DFT results

When the (011̄1) ZnCu₃Te₄ surface [No. 156] is calculated with r2SCAN+rVV10, the surface energy is 0.43 J/m2. We ran PBEsol, Reuss's bound at 300 K on Ti15Mn8Co8Ga [F-43m] and found that its Reuss bulk modulus at 300 K by PBEsol is 196.1 GPa. When Sc3GaO4 [P21/c] is calculated with r²SCAN, the volume is 12.7 Å³/atom. When Ta2SiO7 [P2] is calculated with r2SCAN+rVV10, the density is 6.52 g/cm³, the energy above competing phases is 19 meV/atom and the cohesive energy is 7.23 eV/atom. When HfCu₃O₅ [No. 1] is calculated with r²SCAN, the density is 7.48 g/cm³, the energy above competing phases is 162 meV/atom and the cohesive energy is 5.20 eV/atom. When LiCu3Mn5O12 [I212121] (transition: Curie) is calculated with HSE06 fit to orders, the mean-field Curie temperature by the fit to orders in HSE06 is 186 K, the Curie-Weiss temperature by the fit to orders in HSE06 is 181 K, the magnon bandwidth by the fit to orders in HSE06 is 53 meV and the spin-wave stiffness by the fit to orders in HSE06 is 55 meV Å². When ordered W₀.₅Mo₀.₅N₂ [No. 187] is calculated with r²SCAN, the volume is 9.5 Å³/atom. We ran r2SCAN+U on AuCo₃O₆ [No. 194] and found that its formation energy is -0.72 eV/atom. When copper(II) oxide (CuO) [No. 66] is calculated with HSE, the calculated band gap is 2.52 eV. When Sr₃O₇ [No. 5] is calculated with r²SCAN, the volume is 14.5 Å³/atom. When Sn3Bi2 [C2/c] is calculated with r2SCAN+rVV10, the volume is 36.2 Å³/atom. We ran r²SCAN on Ru₆Fe₂TaTi₃Ge₄ [No. 166] and found that its largest atomic moment is 1.67 μB, its magnetisation is 0.00 T, its size of the spin polarisation at Fermi level is 0.00 % and its lead of parallel spins over the best other order is -100 meV per magnetic atom. We ran r²SCAN on LaCoSi [P4/nmm] and found that its largest atomic moment is 0.84 μB, its magnetisation is 0.00 T, its size of the spin polarisation at Fermi level is 0.00 % and its lead of parallel spins over the best other order is -4 meV per magnetic atom. We ran r2SCAN+rVV10 on CuY₃O₅ [No. 11] and found that its magnetic moment is 0.00 μB/atom. When GaFe₅Ge₂ [No. 139] is calculated with r²SCAN, the largest atomic moment is 2.80 μB, the magnetisation is 1.52 T, the size of the spin polarisation at Fermi level is 40 % and the lead of parallel spins over the best other order is 64.1 meV per magnetic atom. When Cs₉C₂N₂I₇ [No. 12] is calculated with SCAN, the volume is 41.6 Å³/atom.